Calculated properties

Q: What does r2SCAN give for a Si vacancy near the SiO2/relaxed Si0.25Ge0.75(001) interface (1.0 Å into the Si0.25Ge0.75 from interface 1, at a site bonded to 1 Ge + 1 O + 2 Si) (remark: one site in one model; one charge is only metastable; a nearby site is lower; a lower state of another sort isn't counted; includes a wider rearrangement of the stack; its rebonding leaves an atom further out short of a bond; the same calculation in HSE06 missed its lab check)?
A: The (+1/0) charge transition level above the VBM of Si0.25Ge0.75 is -0.51 eV.

Task: estimate the r2SCAN on r2SCAN+rVV10 geometries result for a Si atom (bonded to C and 3 Cl) of intact adsorbed SiMeCl3 on uncovered (110) face of molybdenum (adsorption density 0.89 nm⁻²) (remark: at best metastable, as a reacted form is lower).
Answer: atoms-in-molecules (AIM) charge on Si in the ground state 2.81 e, Bader atomic charge q(Si) in the core-hole final state, hole charge counted 1.82 e and number of electrons gained by the adsorbate on core-hole formation from Bader analysis, which overestimates the charge transfer 0.82